[r²SCAN+rVV10 on rescaled rev-vdW-DF2 geometries] Ge in place of one Ni atom in the top plane of the Ni-terminated δ-Ni2Si(100) surface, axes b < a < c (remark: the same calculation in rev-vdW-DF2 missed its lab check on pure metals): ΔE_seg (this site minus the equivalent site at 4.4 Å depth) = -2.68 eV
[harmonic transition-state theory on rev-vdW-DF2] surface reaction H₂O* + F* ⟶ HF* + OH* on the Cu(111) slab (remark: this method missed its lab check on barriers): log10 of the backward rate constant in site⁻¹ s⁻¹ at 300 °C and unit coverages = 12.4
[DD-PBE0 on HSE06 geometries] rutile GeO2 (P42/mnm), vacancy of Ge next to a vacancy of O, charge -1, spin 1/2, about Cs symmetry, nucleus: Ge with 6 O at 1.78 to 1.95 Å, 3.34 Å from the atom with the most spin, mean of 2 alike (remark: the isotropic part lacks core polarization): a_iso(⁷³Ge) = 0.95 MHz, ⁷³Ge axial hyperfine parameter b (defined by A∥ = a + 2b) = -0.08 MHz
[r²SCAN on r²SCAN+rVV10 geometries] clean (1̄11)-oriented monoclinic HfO₂ surface, C atom (in CHO2; bonded to H and 2 O) of reacted HCOOH (split into CHO2 (on Hf) and H (on O)), adsorption density 0.76 nm⁻² (remark: other products may be lower; less sure, as electrons probably drifted into a level that the hole pulls down): Bader atomic charge q(C) in the core-hole final state, hole charge counted = 0.51 e, extra electrons in the adsorbate's Bader volumes with the core hole relative to the ground state (overestimate of charge transfer) = 0.34
[ωB97X-D3(BJ)] reactant complex of the gas-phase reaction Hf(CH3)2Cp2 + Si(OH)(CH3)(OSiH3)2 → Hf(OSi(CH3)(OSiH3)2)(CH3)Cp2 + CH4, singlet; second reactant: a molecular model of a silanol beside a methyl; surface modeled: a low-k organosilicate: entropy relative to the separated reactants at 298 K and 1 bar = -195.2 J/(mol K), overall charge on the first reactant's atoms by Hirshfeld (stockholder) partitioning = 0.04 e
[DFT (PBEsol)] α-cristobalite SiO2(101) with 4.9 single silanols per nm², band of the O-H stretch of OH bonded to Si (one mode per cell) at the reacting site after the step O-H* + Mo(NtBu)2(NMe2)2 → O-Mo(NtBu)2(NMe2)* + HNMe2, 1.6 nm² cell (remark: the product may have lower forms): average length of the stretching bonds = 0.977 Å
[r²SCAN+rVV10] free-standing wurtzite (P6_3mc) GaN(0001) slab with 4 cation layers, 2×2 surface unit cell, area 35 Å², 3 F⁻ added to the positively charged face and an equal number of H⁺ to the negatively charged face (remark: not checked against measurements; sensitive to the arrangement of H; the k-mesh can miss a band edge): electron affinity of the P+ face measured from the bulk E_C = 5.27 eV, electron affinity of the P− face measured from the bulk E_C = 2.07 eV
[transition-state theory on r²SCAN+rVV10] amorphous Al₂O₃ surface bearing 7.2 OH groups per nm², reaction C8H17S* + H* → OctSH at a full inhibitor layer of 1-octanethiol (bound by OctSH + OH* → C8H17S* + H2O; 4.5 per nm²), supercell area of 1.11 nm² (remark: this method missed its lab check on layers' densities and losses; one patch of a glass that a learned potential made; the slab has a lower form): activation energy from the local Arrhenius slope for gaseous product desorption at 250 °C = 0.95 eV, log10 of the product desorption prefactor in s⁻¹ (250 °C) = 20.5, log10 of the desorption rate constant of the gaseous product in s⁻¹ at 250 °C = 11.3
[rev-vdW-DF2] the reaction Al(CH3)2ClI* → Al(CH3)ClI* + CH3* on Al-terminated θ-CuAl2(001): TS Al···C distance (bond cleavage) = 2.89 Å, ν‡ (magnitude of the imaginary frequency, fixed slab) = 66 1/cm, zero-point energy contribution to the forward activation barrier = -0.01 eV
[B2GP-PLYP-D3(BJ)//ωB97X-D3(BJ)] the gas-phase dissociation Ti(MeCp)I3 → TiI3 + MeCp (remark: not checked against measurements; the double hybrid and the other functionals disagree): bond strength (BDE, 0 K) = 3.96 eV
[DFT (r2SCAN)] amorphous In-Ga-Zn-O (In:Ga:Zn = 2:1:3), O atom (bonded to 2 In and 1 Ga at 1.85 to 2.34 Å), no defects, quench #1 (remark: such values missed their lab check; a learned potential made the glass): C_Q(¹⁷O) = -5.09 MHz, η_Q = 0.75
[optB88-vdW//rev-vdW-DF2] surface reaction CH₂CNCH* + O* ⟶ CH₂CNC* + OH* on the Ir(111) slab (remark: the same calculation in rev-vdW-DF2 missed its lab check): reaction barrier referenced to the separately adsorbed reactants = 1.58 eV
[DD-PBE0 on HSE06 geometries] beta-Si₃N₄, pair made of titanium replacing silicon and the hydrogen interstitial (Ti_Si–Hᵢ), charge 0, spin 1/2, about Cs symmetry, nucleus: Ti with 5 N at 1.91 to 2.54 Å and 1 H at 2.32 Å, part of the defect and with the most spin: spin-up minus spin-down electron count in the atom's Voronoi cell = 0.860 electrons
[r²SCAN+rVV10 with HSE06 band edges] 2H-MoSe₂ (No. 194), arsenic interstitial (Asᵢ) (remark: a lower state may be missing): no-phonon line energy for electron trapping by the defect in charge state +2 = 0.99 eV, relaxation energy E_rel (electron capture, initial charge +2) = 0.03 eV, emission bandwidth at room temperature for electron capture by a center of charge +2 = 0.09 eV
[r²SCAN+rVV10] Ce-doped antipolar orthorhombic Pbca Hf₀.₅Zr₀.₅O₂ with 6.25% of the cation sites occupied by Ce, epitaxially strained to the (001) plane of the polar phase at -1% biaxial strain, in its own lowest-energy orientation, single Hf₁₅Zr₁₅Ce₂O₆₄ SQS: mean q_B(Ce) = 2.41 e, mean q_B(Hf) = 2.73 e, mean q_B(Zr) = 2.69 e, mean q_B(O) = -1.34 e
[RPBE] Ta vacancy on Si-terminated C40 TaSi2(10-12), unreconstructed surface, lowest-energy termination (remark: not checked against measurements; uses lower magnetic states in which it wasn't relaxed; this ideal face wouldn't be stable in equilibrium): 300 °C effective formation energy referred to the bulk crystal at stoichiometry = 1.18 eV
[r²SCAN+rVV10] clean strained Si(001)-(2×1), ε_∥ = +1.5%, reaction N (adatom) + Si (top layer) → N (top layer) + Si (adatom) (an adatom's exchange into the top layer), surface supercell of 2.44 nm² (remark: not checked against measurements; its electronic state is in doubt): E_act = 1.24 eV, E_b,rev from an intermediate state = 0.85 eV
[r²SCAN+rVV10//rev-vdW-DF2] elementary step WF₅* + * → WF₄* + F* on W(110) (remark: this method puts whole depositions too far uphill): reaction energy with each species adsorbed separately = -0.55 eV
[r²SCAN with HSE06 band edges + a hydrogenic model with r²SCAN's band mass] inverse spinel Zn₂SnO₄ (No. 91), antimony replacing zinc (Sb_Zn), substituting at Wyckoff site 4c with 4 O around it at a mean 1.99 Å, best-case growth environment for doping, Sb at 0 eV and Zn at -0.92 eV versus their elemental reservoirs (remark: not checked against measurements): formation energy in the 0 charge state with the Fermi level at the valence band maximum = 1.96 eV
[HSE06 on r²SCAN geometries] amorphous InGaZnO4 (cooled at 270 K/ps), O atom (bonded to 2 In and 1 Zn; 3.29 Å from the defect) at an O vacancy holding one H (charge +1; as H on metal; the missing O was bonded to 1 In, 1 Ga and 1 Zn; nearest metals Ga at 1.8 Å, Zn at 1.9 Å, In at 2.2 Å, Zn at 3.2 Å and Ga at 3.2 Å) (remark: such values missed their lab check; a learned potential made the glass): C_Q(¹⁷O) = 3.36 MHz
[ωB97X-D3(BJ)] gaseous SiF4(thf)⁺, doublet, in loosely held pieces, cation of: tetrafluoro(tetrahydrofuran)silicon: minimum interatomic separation between Si and F = 1.557 Å, interatomic distance d(Si-O) = 4.076 Å
[dielectric-dependent range-separated hybrid r²SCAN] Co interstitial impurity inside a free-standing octahedral (1T) SnS₂ monolayer (remark: the same atoms are lower as another defect; a charge between them is left out, and may be lower; such values missed their lab check): (2+/0) charge transition level above the VBM = 1.68 eV, (2+/0) charge transition level below the CBM = 1.90 eV, CTL (+2/0) w.r.t. vacuum = -6.34 eV
[DFT (r2SCAN)] cubic Mo (No. 229), Cl trapped at a vacancy, Cl at a site neighboring 9 Mo (remark: not checked against measurements): interstitial Cl–vacancy binding energy without zero-point correction (positive = attractive) = 6.08 eV, E_bind(Cl_i–vacancy) incl. ZPE (attraction positive) = 6.12 eV
[DFT (r2SCAN)] hexagonal Ru (No. 194), Ga on Ru's site at the I1 stacking fault on (0001): Q_Bader(Ga), site nearest the fault plane = 0.41 e, shortest interatomic distance from Ga at the site adjacent to the fault plane (closest site) = 2.685 Å, Bader charge of Ga far from the fault = 0.44 e, shortest interatomic distance to Ga at a site far from the fault = 2.662 Å, ΔV_rel at a site remote from the fault plane = 0.9 Å³
[rev-vdW-DF2] atomic hydrogen adsorbed on rhodium (211): minimum bond length from adsorbed-species hydrogen to surface rhodium = 1.76 Å
[RPBE//r²SCAN+rVV10] Si(100) 2×1 with both atoms of every dimer bearing one F, etch step (*Si)2GeF2 → the surface without it + GeF2(g) (GeF2 leaving; once the site has reacted with 1 F2; Ge in place of the reacting Si atom), cell area 1.18 nm² (remark: r2SCAN+rVV10 missed its lab check on desorption): net reaction energy after product desorption = 0.99 eV, ΔE_des of the gaseous product = -0.28 eV
[transition-state theory on HSE06-D3(BJ)//r²SCAN+rVV10] otherwise H-saturated Ge(001)(2×1), reaction SiH3CH3(g) → SiH2CH3* + H* (dissociative adsorption) at the two atoms of one dimer (bare Ge and bare Ge), surface supercell of 2.56 nm² (remark: r2SCAN+rVV10 missed its lab check on barriers): log10 of the rate in s⁻¹ per unoccupied site for gas-phase reactant at 1 Torr crossing the barrier at 300 °C = 0.6, log10 of the rate in s⁻¹ per unoccupied site for gas-phase reactant at 1 Torr crossing the barrier at 400 °C = 0.9, log10 of the rate in s⁻¹ per unoccupied site for gas-phase reactant at 1 Torr crossing the barrier at 500 °C = 1.0, log10 of the rate coefficient in s⁻¹ for crossing the barrier out of the adsorbed state at 300 °C = 6.5, log10 of the rate coefficient in s⁻¹ for crossing the barrier out of the adsorbed state at 400 °C = 7.4, log10 of the rate coefficient in s⁻¹ for crossing the barrier out of the adsorbed state at 500 °C = 8.0
[RPBE//rev-vdW-DF2] loss of one F atom from adsorbed SiH₃F to the surface, forming SiH₃* and F*, on Si-terminated WSi₂(112) in the tetragonal phase: barrier height from the adsorbed reactant to the transition state = 0.78 eV, E_TS relative to the gas-phase reactant = 0.87 eV
[PBE0-D3(BJ)//ωB97X-D3(BJ)] gas-phase dissociative ionization e⁻ + CuH(dmap) → Cu(dmap)⁺ + H + 2 e⁻, dmap: 1-dimethylamino-2-propoxo (remark: not checked against measurements): thermochemical reaction threshold ΔE(0 K) = 9.20 eV
[hybrid DFT (HSE06)] A15 Mo₃Ge (remark: not checked against measurements): product of bulk resistivity and electron mean free path, ρ₀λ, for constant mean free path = 9.45 ×10⁻¹⁶ Ω m²
[a collision-limit estimate on PBE0-D3(BJ)] the gas-phase reaction PEt3 → PEt2 + Et (remark: not checked against measurements): log10 of the upper-bound first-order rate constant (s⁻¹) in the high-pressure limit at 200 °C = -11.1, log10 of the upper-bound first-order rate constant (s⁻¹) in the high-pressure limit at 300 °C = -5.7, log10 of the upper-bound first-order rate constant (s⁻¹) in the high-pressure limit at 400 °C = -1.9
[DFT (r2SCAN)] cubic GaAs (No. 216), Fe on Ga's site at the Ga core of the 30° Shockley partial, Burgers vector 1/6⟨112⟩, line along ⟨110⟩, glide plane (111), core structure: glide set, with its core atoms paired along the line, one defect per 16.0 Å of line (remark: this method missed its lab check in Si): binding energy to the dislocation in charge state 0 (positive = attractive) = 0.17 eV